Simulation summary

IrSiY₂ (space group Amm2) / r2SCAN / longest Ir bond length in the first coordination shell: 2.466 Å
CoIr₂Ni (space group C2/m), +0.75% uniaxial strain along [100] / r2SCAN / longest Ir bond length in the first coordination shell: 2.663 Å / mean lateral strain ε_lat: -0.153 %